{"formula": "In3RuY3Ge2", "sg": "P-62m", "case": "(10-10) face, 6.3 Å film", "xc": "PET-OMAD-S (machine-learned potential)", "surface energy [J/m²]": 1.1}
{"formula": "CuMgBa", "sg": "P4/nmm", "case": "(101) face, 7.8 Å film", "xc": "vdW-DF-C09", "remark": "doubtful: it includes the strain energy of another functional's geometry", "surface energy [J/m²]": 0.9}
{"formula": "CrW", "sg": "Imma", "case": "(001) face, 4.3 Å film", "xc": "BLYP", "remark": "doubtful: it includes the strain energy of another functional's geometry", "surface energy [J/m²]": 2.4}
{"formula": "Zr2Hf", "sg": "Cmcm", "case": "(001) face, 7.6 Å film", "xc": "GAM", "remark": "doubtful: it includes the strain energy of another functional's geometry", "surface energy [J/m²]": 2.1}